Simulation summary

- the reactant complex of the gas-phase ligand exchange RuF5 + TiCl4 → RuClF4 + TiCl3F, quartet: r²SCAN-D4//ωB97X-D3(BJ) (remark: not checked against measurements) H − H(separated reactants) at 298 K -9.3 kJ/mol
- Q³ α-cristobalite SiO2(101) surface (4.9 SiOH nm⁻²), band of the O-H stretch of weakly hydrogen-bonded OH bonded to Si (the higher in wavenumber of 2 such; 2 modes per cell) at the reacting site before the step O-HfCl3* + glycol → O-HfCl2(OCH2CH2OH)* + HCl (earlier: HfCl4 binds at O-H and loses Cl as HCl), 1.6 nm² supercell: r²SCAN+rVV10 (remark: such values missed their lab check in r2SCAN+rVV10; rough for a hydrogen-bonded group) anharmonic vibrational frequency in the Morse approximation 3589 cm⁻¹
- clean InAs (110) facet, reaction NH3(g) → NH2* + H* (dissociative adsorption; NH2 goes to the In atom and H to the As atom) at two bonded surface atoms (bare In and bare As), surface cell area 1.57 nm²: transition-state theory on ωB97M-V//r²SCAN+rVV10 (remark: r2SCAN+rVV10 missed its lab check on barriers) log10(rate/s⁻¹) per free site from the gas at 1 Torr, 400 °C -4.7, log10(rate/s⁻¹) per free site from the gas at 1 Torr, 550 °C -3.3, log10(rate/s⁻¹) per free site from the gas at 1 Torr, 700 °C -2.2, log10 k (s⁻¹) for barrier crossing from the adsorbed state, 400 °C -2.5, log10 k (s⁻¹) for barrier crossing from the adsorbed state, 550 °C 0.4, log10 k (s⁻¹) for barrier crossing from the adsorbed state, 700 °C 2.4
- reaction NiCp2(g) + 3 SiH2Cl2(g) → NiSi(s) + 2 CpH(g) + 2 SiHCl3(g) + H2(g): ωB97M-V with measured sublimation enthalpies and rev-vdW-DF2's formation energy of the solid (remark: this method missed its lab check) ΔH_rxn(298 K) -2.03 eV
- zinc-blende gallium arsenide, As–S defect pair (As_Ga–S_As), charge +1, atom: Ga with 1 S at 2.36 Å and 3 As at 2.42 to 2.46 Å, 2.4 Å from the defect: r²SCAN ΔSCF (remark: such values missed their lab check, which had only other elements; one k-point can split like atoms by about 0.3 eV) Ga 2p core-level binding energy shift from the defect-free crystal 0.45 eV, initial-state contribution to the Ga 2p core-level shift relative to the perfect crystal 0.38 eV, final-state term of the Ga 2p CLS (referenced to the defect-free bulk) 0.07 eV
- clean (10-10) surface of GaN, Cl atom (bonded to Si, and to Ga of the surface; Cl-Si 2.48 Å, Cl-surface Ga 2.31 Å) of intact adsorbed Si2Cl6, θ = 1.01 nm⁻²: r²SCAN on r²SCAN+rVV10 geometries (remark: partly dissociated, with a bond stretched by over 18%; at best metastable, as a reacted form is lower) Cl Bader charge (ground state) -0.65 e, Q_Bader of Cl (final state, incl. core-hole charge) 0.01 e, number of electrons gained by the adsorbate on core-hole formation from Bader analysis, which overestimates the charge transfer 0.23
- Si0.5Ge0.5(100)(2×1) with one H at each end of every dimer, after taking up 0.8 × 10¹⁴ HCl/cm², recoil ejection of SiCl from the surface, SiCl pushed outward along the surface normal as a whole, 1 Si-Si and 2 Si-Ge bonds to the substrate, Si 1.93 Å under the highest atom, 1.22 nm² surface cell, 0 K: r²SCAN length of its Si-Si bond to the surface (before the kick) 2.35 Å, mean silicon-germanium bond length to the surface before the kick 2.43 Å, r(Si–Cl) within the group, before the kick 2.08 Å, net charge of the group from Bader analysis before the impulse 0.04 e
- SiHCl3(ads) → SiHCl2(ads) + Cl(ads) on tetragonal WSi2(112) (Si termination, Si precoverage 14.5 nm⁻²), 1.24 nm² surface supercell: harmonic transition-state theory on rev-vdW-DF2 (remark: this method missed its lab check on clean surfaces' barriers; the search may have missed a lower arrangement of the layer; the saddle is mainly another motion than the bond's breaking) log10 of the fraction of gas-phase collisions with the surface that lead to reaction at 300 °C -3.7
- body-centered cubic niobium, P substitutional (P_Nb): PBEsol (remark: this method makes the host too soft in shear; this method missed its lab check) dE_f/dε for biaxial strain in the (110) plane, tension positive 39 meV/%, ∂E_form/∂ε for [100] uniaxial loading with free lateral relaxation, tensile strain positive 24 meV/%
- hydrogen interstitial in low-density a-InGaZnO4 with a density of 4.75 g cm⁻³, 168-atom model no. 1, EF = E_CBM, chemical potential from ½H2: HSE06 (remark: a learned potential made the glass; the activation energy is too high, to judge by measurements) combined formation (lowest) and long-range migration energy, E_f + Eb, in the +1 charge state 0.46 eV
- hydroxylated monoclinic HfO2(-111), with 2.3 terminal OH and 2.3 bridging OH per nm², band of the C-C stretch of CH bonded to two C and Ru (mixed with the bend of CH bonded to two C and Ru; the higher in wavenumber of 2 such; 2 modes per cell) at the reacting site after the step O-H* + RuCp2 → O-Ru(C5H5)* + CpH, 1.3 nm² cell: PBEsol (remark: such values missed their lab check in r2SCAN+rVV10; the product may have lower forms) intensity-weighted centroid of the harmonic frequencies 1353 cm⁻¹
- hydroxylated (111) surface of MgO with a bridging OH coverage of 13.1 nm⁻², surface O atom (bonded to 2 H and 3 Mg; donating 2 H bonds to O; 0.3 Å above the adsorbate-free surface's top heavy atom) beside reacted acetylacetone (enol) (split into C5H7O2 (with no bond to the surface) and H (on O)), θ = 1.09 nm⁻²: r²SCAN+rVV10 (remark: other products may be lower) d_min(O–H) 1.01 Å, longest O–H bond length 1.02 Å, d_min(O–Mg) 2.17 Å, longest O–Mg bond length 2.34 Å, minimum hydrogen–acceptor distance in hydrogen bonds donated to oxygen 1.54 Å
- bare Mo(110), band of the symmetric C-H stretch of CH3 bonded to Al (one mode per cell) at the reacting site after the step AlMe2(OiPr) → AlMe(OiPr)* + Me*, 1.1 nm² cell: PBEsol (remark: not checked against measurements; the product may have lower forms) integrated IR absorption intensity per cell, polarised along the surface normal 5.2 km/mol
- aqueous cleavage of the Si-O bond of Si(OH)2F-OH by HF2⁻ with NH4⁺, associative mechanism, 3 additional explicit waters, preformed etchant complex at 1 mol/L: ωB97M-V/C-PCM//B3LYP-D4 (remark: this method missed its lab check; in ωB97M-V/SMD it lies below a neighboring minimum, so is no barrier from that side) Gibbs free energy change from the isolated reactants to the second transition state (hydrogen transfer) at 25 °C 20.0 kJ/mol
- AlN(10-10) surface with one OH on every surface Al atom and one H on every surface N atom, etch step *Al + *OH + HCl(g) + H2O(g) → *Al-Cl + H2O(g) + H2O(g) (HCl turning OH into H2O, with H2O as the proton's relay), 0.93 nm² supercell: r²SCAN+rVV10 (remark: the saddle covers only a later part of the step; the surface is metastable, as it has a lower form; so low a frequency is only rough) lower bound on the magnitude of the TS imaginary frequency 116 cm⁻¹
- amorphous Ga-Zn oxide (Ga:Zn = 1:2), Ga atom (neighbours O at 1.82, 1.88 and 1.88 Å; H at 1.59 Å; nearest metal Zn at 2.82 Å; 1.59 Å from the defect) at interstitial H (charge -1; as H on metal; nearest metals Ga at 1.6 Å, Zn at 1.7 Å, Zn at 2.8 Å, Ga at 3.1 Å and Zn at 3.4 Å): LAK on r²SCAN geometries (remark: such values missed their lab check; a learned potential made the glass; usually not the lowest form at this charge; includes a lasting rearrangement of the glass) C_Q(⁷¹Ga) 9.5 MHz, electric-field-gradient (EFG) asymmetry η 0.33
- CH3C(CH3)N adsorbed on Al/Cu-terminated θ-CuAl2(101): rev-vdW-DF2 net charge of the adsorbed species by Bader analysis -0.73 e, work function shift on adsorption at 1 adsorbate per 1.41 nm² -0.62 eV, highest-frequency harmonic mode of the adsorbate 3034 cm⁻¹
- 4H-SiC (P63mc), Be on Si's site next to Cl on C's site, 4H polytype, charge 0, spin 1/2, on the hexagonal site of C and the quasi-cubic site of Si, about C1 symmetry, nucleus: C with 4 Si at 1.83 to 1.90 Å, 1.83 Å from the atom with the most spin, the lower in isotropic coupling's size of 2 such: HSE06 smallest-magnitude principal component of the carbon-13 HFC tensor 20.4 MHz, middle principal component of the carbon-13 HFC tensor (ordered by magnitude) 20.6 MHz, largest-magnitude principal value of the ¹³C hyperfine tensor 27.5 MHz, core polarisation term of the ¹³C isotropic HFCC -0.75 MHz
- zirconium silicate (I4_1/amd), H at an interstitial site (H_i), charge -1, C2h symmetry, local vibrational mode: the 2nd highest of 2, a bend or wag of H across its bonds to Si and Si: r²SCAN mode kinetic energy fraction on the defect H 0.95, angle between the c axis and the displacement of the defect H atom 30 deg
- a 3-atom Nb cluster on Si(100)-(2×1), with one H on each dimer atom, lowest form found, including any reaction with the surface: r²SCAN+rVV10 (remark: this method missed its lab check; an atom lies within the surface; it reacts with the surface, and a lower structure may well be missing) E_form per atom (vs. bulk metal) 1.47 eV, binding energy per atom relative to free atoms (positive = bound) 5.29 eV
- amorphous In-Zn mixed oxide with a molar In-to-Zn ratio of 5:1, O atom (bonded to 2 In and 2 Zn; 1.72 Å from the defect) at an O vacancy (charge +2; the missing O was bonded to 3 In and 1 Zn; nearest metals Zn at 1.3 Å, In at 2.3 Å, In at 2.4 Å, In at 2.9 Å and Zn at 3.2 Å): LAK on r²SCAN geometries (remark: such values missed their lab check; a learned potential made the glass; includes a lasting rearrangement of the glass) ¹⁷O QCC (C_Q) 2.32 MHz
- Si(CH2NH2)(OH)2-OSiH3 + H3PO4 Si-O bond-cleavage step in water, on a cluster model of a low-κ film or silane monolayer, 1 M etchant, 3 more waters treated explicitly, associative channel: ωB97M-V/C-PCM//B3LYP-D4 (remark: this method missed its lab check) G(reactant complex) − G(separated reactants) at 25 °C -40.9 kJ/mol, G(TS1) − G(separated reactants) for Si–O formation at 25 °C -11.6 kJ/mol, Gibbs free energy of the intermediate (adduct) relative to the separated reactants at 25 °C -22.0 kJ/mol, G(TS2) − G(separated reactants) for Si–O bond breaking with H transfer at 25 °C 10.7 kJ/mol, G(product complex) − G(separated reactants) at 25 °C -26.7 kJ/mol
- α-tin monoxide, vacancy–H defect pair (V_Sn–H_i), charge -1, C1 but nearly Cs symmetry, atom: the defect's H, with 1 O as neighbours: r²SCAN on-site force constant along the stiffest axis (all other atoms fixed) 46.5 eV/Å², middle eigenvalue of the on-site force-constant matrix with all other atoms held fixed 2.01 eV/Å², minimum principal value of the onsite force-constant tensor Φii (all other atoms clamped) 1.80 eV/Å², EZP(H) − EZP(D) in the harmonic approximation 87 meV
- Si-rich a-SiN:H with 13 at.% H (Si52N56H16 model), reaction Si-N + HCl → Si-Cl + H-N of one molecule with one Si-N bond, at one 1.78 Å bond selected for its low-energy transition state, attacked Si coordinated to 3 N and 1 Si, leaving N to 3 Si at 103° and 113° to that bond: r²SCAN+rVV10 (remark: the glass is a bond-switching model; the attacked bond doesn't fully break) ΔZPE‡ relative to the separated gas molecule and glass host -0.01 eV, ZPE correction to the reaction energy (from the gas-phase molecule and pristine glass) 0.15 eV
- dissociation of adsorbed SiH2I2 into SiHI2* and H* on the Co/Si-terminated (100) surface of CoSi at a Cp precoverage of 1.9 nm⁻², 1.56 nm² surface supercell: r²SCAN+rVV10//rev-vdW-DF2 (remark: the same calculation in rev-vdW-DF2 missed its lab check on clean surfaces' barriers; the slab's lower magnetic state isn't used) Ea,rev (from separately adsorbed products) 0.57 eV, apparent activation barrier, referenced to the gas-phase reactant -2.28 eV
- TiAlN2 (I4_1/amd), C trapped at a vacancy of Al, C with 1 N neighbours, host N displaced off lattice sites, vacancy formation included, C from CH4 releasing H2, removed Al referenced to the pure element: PBEsol on rescaled r²SCAN geometries (remark: not checked against measurements; a site further from the vacancy may bind it more) solution energy without ZPE correction 7.57 eV, solution energy E_sol with r²SCAN ZPE 7.05 eV
- CuAl (C2/m), H–vacancy defect pair (H_i–V_Cu), Cu vacancy at the 4i site, nearest neighbor Al at 2.49 Å, β = 125°: r²SCAN + defect scattering theory (remark: not checked against measurements) direction-averaged residual resistivity per atomic percent in the dilute limit 6.68 μΩ cm per at.%, a-axis residual resistivity per atomic percent in the dilute limit 8.27 μΩ cm per at.%, b-axis residual resistivity per atomic percent in the dilute limit 5.27 μΩ cm per at.%, dilute-limit defect resistivity per at.% for current along c 6.35 μΩ cm per at.%
- amorphous In-Zn oxide (In:Zn = 2:1), O atom (bonded to 3 In; 2.58 Å from the defect) at an O vacancy holding two H (charge 0; as two H on metals; the missing O was bonded to 4 In; nearest metals In at 1.9 Å, In at 2.1 Å, In at 2.4 Å, In at 2.6 Å and In at 3.4 Å): r²SCAN (remark: such values missed their lab check; a learned potential made the glass) ¹⁷O QCC (C_Q) 4.53 MHz, electric-field-gradient (EFG) asymmetry η 0.54
- amorphous Ga-Zn mixed oxide with a molar Ga-to-Zn ratio of 2:1, O atom (bonded to 2 Ga and 1 Zn at 1.83 to 1.97 Å), pristine, quenched model 7: r²SCAN (remark: such values missed their lab check; a learned potential made the glass) ¹⁷O QCC (C_Q) 5.36 MHz, electric-field-gradient (EFG) asymmetry η 0.32
- Nb at an Ti site in a-Ru50Ti50, site-averaged: r²SCAN (remark: not checked against measurements; a learned potential made the glass; only 1 site gave a value) formation energy of the substitutional atom, bulk Nb and Ti references 0.64 eV
- O interstitial at SiO2/4H-SiC interfaces on the two polar faces, 2.2 Å into the 4H-SiC from interface 2, the C face, (000-1), of 4H-SiC against SiO2, bonded to 3 Si at charge +2, bonded to 1 C + 2 Si at charge -2: HSE06 (remark: one site in one model; includes a wider rearrangement of the stack; involves a charge that breaks a bond of the interface's own; the defect moves or rebonds away from this site; its depth differs with its charge; this method missed its lab check) thermodynamic transition level ε(+2/+1) relative to the 4H-SiC valence band maximum 0.90 eV, thermodynamic charge-transition level ε(+2/+1) below the conduction-band minimum of 4H-SiC 2.23 eV, defect level (+2/+1) above EV of a-SiO2 3.28 eV, trap depth below the conduction band of amorphous SiO2, +2/+1 transition 4.19 eV, thermodynamic transition level ε(+1/0) relative to the 4H-SiC valence band maximum 1.67 eV, thermodynamic charge-transition level ε(+1/0) below the conduction-band minimum of 4H-SiC 1.47 eV
- short-circuited NiSi2(001)/HfO2(001)/NiSi2(001) capacitor with a ferroelectric Pca2_1 film and Si-terminated electrodes, 8 cation layers thick, fluorite-type NiSi2 strained to match the film, abrupt interfaces, single domain, polarization relative to cubic fluorite: r²SCAN+rVV10 (remark: not checked against measurements; the electrode is strained by up to 6.7%; an electrode reconstructed) out-of-plane electric field in the film (negative when opposite to the polarization) -1.2 MV/cm